Simulation summary

amorphous In-Zn oxide (In:Zn = 5:1), In atom (bonded to 6 O; to 7 O without the defect; 3.50 Å from the defect) at an O vacancy with one H 2.1 Å away (charge -1; as H on metal; the missing O was bonded to 3 In; the metals nearest to the vacant site are In at 1.7 Å, In at 1.8 Å, In at 2.2 Å, In at 3.6 Å and In at 3.9 Å) / LAK on r2SCAN geometries (remark: such values missed their lab check, which had only other elements; a learned potential made the glass; the structure isn't a minimum in HSE06; metals trap two of the electrons, and in HSE06 such forms are almost never as stable as charge +1) / C_Q (e²qQ/h) of ¹¹⁵In: 181 MHz